Computed values

r²SCAN+rVV10 predicts that Ga/Ta co-substituted anatase TiO2 with 3 Ga and 3 Ta on the Ti sublattice per 8 f.u. (one SQS supercell relaxed to zero stress, P1 symmetry, parent anatase axes, a ≤ b) (remark: not checked against measurements) has an a of 3.756 Å, a lattice parameter b of 3.786 Å, a c lattice parameter of 10.275 Å, a Vf.u. of 36.52 Å³ and a largest absolute difference between a cell angle and 90° of 0.3 °.
r²SCAN gives Pca2₁ Hf0.5Zr0.5O2 with 3.12% Ba on cation sites, compensated by vacancies on 1.56% of O sites ((001)-oriented film at -3% biaxial strain, single Zr16Hf15BaO63 special quasirandom structure) (remark: not checked against measurements) a lattice constant a of 5.130 Å, a lattice constant b of 4.903 Å and a c-axis lattice constant of 5.210 Å.